First-principles data

DD-PBE0 on HSE06 geometries gives Al-site La complexed with Al-site C (La_{Al}–C_{Al}) in corundum (Al2O3) (q = 0, S = 1/2, approximately C1 symmetry) a total spin population on the Al atoms of 0.03 electrons, a total spin population on the C atoms of 0.70 electrons, a total spin population on the La atoms of 0.00 electrons and a total spin population on the O atoms of 0.27 electrons.